Calculated properties

1. RbScO2 in R-3m, rhombohedral, (10-11)-oriented surface, terminated by a half-occupied layer of Rb over O: r²SCAN mean tensile surface stress (τ_11 + τ_22)/2 0.4 N/m
2. ZrNb2C3 in Immm, orthorhombic, (103)-oriented surface, terminated by ZrNb2C3 over ZrNb2C3: r²SCAN mean tensile surface stress (τ_11 + τ_22)/2 3.0 N/m
3. Sr2Sn(Se4)(OH)6·6H2O in P-1, triclinic, (1-10)-oriented surface, terminated by H (out of OH3) over O, H, Sr, OH2 (out of OH3) and 2 O: r2SCAN+rVV10 mean tensile surface stress (τ_11 + τ_22)/2 0.0 N/m
4. CrP2 in C2/m, (001) surface, ending in P over Cr: r²SCAN mean tensile surface stress (τ_11 + τ_22)/2 4.2 N/m
5. LuCu2Si2 in I4/mmm, tetragonal, (103)-oriented surface, terminated by Cu over Si: r²SCAN mean tensile surface stress (τ_11 + τ_22)/2 0.9 N/m
6. Cu2CdSnSe3S in Cm, monoclinic, (010)-oriented surface, terminated by a half-occupied layer of Cu2Se2 over CdSnSeS: r²SCAN mean tensile surface stress (τ_11 + τ_22)/2 0.1 N/m
7. LaMgRh in Pnma, orthorhombic, (101)-oriented surface, terminated by Mg over Rh: r²SCAN mean tensile surface stress (τ_11 + τ_22)/2 0.8 N/m
8. Pt3B2 in R-3c, rhombohedral, (0001)-oriented surface, terminated by B over 3 Pt: r²SCAN mean tensile surface stress (τ_11 + τ_22)/2 2.6 N/m
9. Fe3PdN in Pm-3m, cubic, (111)-oriented surface, terminated by a half-occupied layer of N over Fe3Pd: r²SCAN mean tensile surface stress (τ_11 + τ_22)/2 1.7 N/m
10. CrB-type niobium monoboride, (010)-oriented surface, terminated by Nb over B: r²SCAN mean tensile surface stress (τ_11 + τ_22)/2 5.7 N/m
11. TiSb2 (titanium diantimonide) in I4/mcm, tetragonal, (101)-oriented surface, terminated by Sb over Ti: r²SCAN mean tensile surface stress (τ_11 + τ_22)/2 1.6 N/m
12. Li4Nd3Ge4 in Immm, (100) surface, ending in Li4Nd3Ge4 over Li4Nd3Ge4: r²SCAN mean tensile surface stress (τ_11 + τ_22)/2 0.2 N/m
13. CaAg4Sb2 in R-3m, rhombohedral, (0001)-oriented surface, terminated by Ag over Ag and Sb: r²SCAN mean tensile surface stress (τ_11 + τ_22)/2 -0.7 N/m
14. ordered AgTe0.5Se0.5S in Cc, monoclinic, (010)-oriented surface, terminated by S over Ag: r2SCAN+rVV10 mean tensile surface stress (τ_11 + τ_22)/2 0.0 N/m
15. Rb2O2 (dirubidium peroxide) in Immm, orthorhombic, (101)-oriented surface, terminated by Rb over 2 O: r²SCAN (remark: The ionisation energy lies outside the usual range, so it may be wrong) mean tensile surface stress (τ_11 + τ_22)/2 0.6 N/m
16. CsCl-type ScCu, (110)-oriented surface, terminated by ScCu over ScCu: r²SCAN mean tensile surface stress (τ_11 + τ_22)/2 1.6 N/m
17. La4IrO7 in C2/m, (20-1) surface, ending in O over La: r²SCAN mean tensile surface stress (τ_11 + τ_22)/2 2.8 N/m
18. Y5Ga3 in P4/ncc, tetragonal, (100)-oriented surface, terminated by Y over Y and Ga: r²SCAN mean tensile surface stress (τ_11 + τ_22)/2 0.7 N/m
19. C14H20CoCuN4O12 in P-1, triclinic, (100)-oriented surface, terminated by O over H and HO: r2SCAN+rVV10 mean tensile surface stress (τ_11 + τ_22)/2 0.1 N/m
20. HoIn3 in Pm-3m, cubic, (110)-oriented surface, terminated by a half-occupied layer of In over HoIn: r²SCAN mean tensile surface stress (τ_11 + τ_22)/2 1.1 N/m
21. YB2C in Pbam, orthorhombic, (100)-oriented surface, terminated by C over B: r²SCAN mean tensile surface stress (τ_11 + τ_22)/2 0.0 N/m
22. Zr6PdBi2 in P-62m, (10-10) surface, ending in Zr over Bi: r²SCAN mean tensile surface stress (τ_11 + τ_22)/2 0.5 N/m
23. β-barium tetraborate, (001)-oriented surface, terminated by BaB2O3 (out of BaB4O3) over 2 B (out of BaB4O3), 4 O, 4 O, BaB4O3 and BaB4O3: r²SCAN mean tensile surface stress (τ_11 + τ_22)/2 0.7 N/m
24. ScMg2Rh in I4/mmm, tetragonal, (101)-oriented surface, terminated by a half-occupied layer of Mg over Sc: r²SCAN mean tensile surface stress (τ_11 + τ_22)/2 0.8 N/m